Computed values

1. Ga2 Se1 Te1, nanosheet: LDA mean 2D Young's modulus 68.68 N/m
2. titanium disulfide, nanosheet: PET-OMat-S (machine-learned potential) mean 2D Young's modulus 68.28 N/m